Simulation summary

Ca4Pd3Sb8 in P-4m2, tetragonal, Cd replacing Pd (Cd_Pd) (site 2 of 3), sublattice concentration 1/6
functional: DFT-r2SCAN
lattice constant a: 4.462 Å
c-axis length: 19.84 Å
average nearest-neighbor distance at the 4-coordinate dopant site: 2.834 Å
relative variation of the volume per atom: 0.843 %

SrTa4O11 in P6322, hexagonal, C replacing O (C_O) (site 3 of 3), sublattice concentration 1/22
functional: DFT-HSE06
substitution energy: 8.61 eV

BaAgBiS3 in P21/m, monoclinic, (001) surface plane, film thickness 8.8 Å
functional: DFT-r2SCAN
electron affinity: 3.42 eV

LaSc5Rh4 in P4/mmm
functional: DFT-r2SCAN
formation energy: -0.85 eV per atom

phenacite-type Ge3N4
functional: M11
computed largest spacing between adjacent energy levels near the Fermi level: 9.601 eV
computed energy of the lowest unoccupied state relative to the highest occupied state: 9.601 eV

ScAgP2Se6 in P-31c, trigonal, sheet, thickness of 4 layers
functional: MACE-MPA-0+D3(BJ) (machine-learned potential)
cleaving energy: 0.40 J/m^2

Rb2TiBr4I2 in C2/m, monoclinic, (001) surface plane, film thickness 12.4 Å
functional: DFT (LDA)
electron affinity: 4.85 eV

Ti3WO8 in P2, monoclinic
functional: DFT-PBEsol
formation energy: -2.81 eV per atom

TiPSe, (001) film, about 12 Å thick, orientation given in the ordered crystal's axes, with sulfur in place of the outermost selenium
functional: DFT-HSE06
E_vac − E_F: 5.20 eV

Pd2Au7CuSn6 in Pm, monoclinic, Ag replacing Au (Ag_Au) (site 5 of 7), Ag doping level: 14.3%
functional: DFT-HSE06
remark: doubtful: the cells may differ in a second way, such as a distortion that only some of them made, so their differences needn't come from the stated change
density of states N(E) averaged over approximately E_F ± 0.4 eV: 0.297 states/eV per atom

LuCuSi in P63/mmc, Y substituting for Lu, 1 in 8
functional: DFT-r2SCAN
lattice constant a: 4.068 Å
c-axis length: 7.335 Å
average nearest-neighbor distance at the 12-coordinate dopant site: 3.003 Å
relative variation of the volume per atom: 0.923 %

NbPt in Pmma, (100) surface, 11.5 Å film
functional: GAM
E_vac − E_F: 4.53 eV

TiVW4N6 in Pm, monoclinic, S replacing N (S_N) (site 4 of 6), sublattice concentration 1/12
functional: DFT-PBEsol
density of states N(E) averaged over approximately E_F ± 0.4 eV: 0.450 states/eV per atom

PbSnSSe in P21/m
functional: TM
remark: doubtful
hole eff. mass (directional harmonic avg.): 0.151 m_0

Mg4AuSn in R-3m, rhombohedral
functional: DFT-HSE06
density of states N(E) averaged over approximately E_F ± 0.4 eV: 0.324 states/eV per atom

Mn2CrCGe in I4/mcm, tetragonal, (100) surface plane, film thickness 10.4 Å
functional: DFT-PBEsol
remark: doubtful: differences from other cells or methods may come from unequal k-meshes, smearings or other settings
largest atomic spin magnetic moment: 2.428 μ_B